DFT results

HISS run on oxygen vacancy with incorporated nitrogen near the interface between amorphous HfO2 and the amorphous In2O3 beneath it, z = 2.0 Å into amorphous HfO2, with z = 0 at interface 1 (remark: one site in one model; includes a wider rearrangement of the stack; the same calculation in HSE06 missed its lab check) finished: Et − Ev (+1/-1), a-In2O3 = 2.77 eV